Calculated properties

Crystal	Space group	Case	Method	Distance from the H atom to its nearest neighbour, Ge (charge +1) [Å]	Displacement of the H atom from the lattice site (charge +1) [Å]	Distance from the H atom to its nearest neighbour, Ge (charge -1) [Å]	Displacement of the H atom from the lattice site (charge -1) [Å]
ordered GeSe$_{0.75}$S$_{0.25}$	P$\bar{1}$	hydrogen incorporated on the sulfur sublattice, an ordered alloy	r2SCAN+rVV10	1.80	0.94	1.63	1.06